First-principles data

Formula & Space group & Functional & Remark & Magnetic moment [Bohr magnetons per atom] \\
\hline
monoclinic ZrCu₃Cs₂F₁₂ & P2₁/m, #11 & r²SCAN & the magnetic order is undecided & 0.06 \\